rVV10 predicts that Si$_{2}$OSe$_{3}$ (#12) has an electron effective mass of 0.87 electron masses.